DFT results

r²SCAN run on low-density non-crystalline InGaZnO4 (mass density 5.53 g/cm³), In atom (neighbours O at 2.01, 2.11, 2.16, 2.17 and 2.22 Å; nearest metal Ga at 2.93 Å; 5.87 Å from the defect) at an O vacancy holding one H (charge 0; as H on metal; the missing O was bonded to 1 In, 1 Ga and 1 Zn; nearest metals Ga at 1.7 Å, Zn at 2.2 Å, In at 2.3 Å, Ga at 2.8 Å and Ga at 3.3 Å) (remark: not checked against measurements; a learned potential made the glass; it may ionize in a larger cell; this method's Ga and In couplings were 30 to 70% too small in two measured radicals; the isotropic part lacks core polarization; this form is never the stable one in HSE06) finished: isotropic ¹¹⁵In HFCC = 221 MHz, A_min(¹¹⁵In) (hyperfine principal value of smallest magnitude) = 218 MHz, second-strongest principal hyperfine coupling to the indium-115 nucleus = 218 MHz, largest-magnitude principal value of the ¹¹⁵In hyperfine tensor = 226 MHz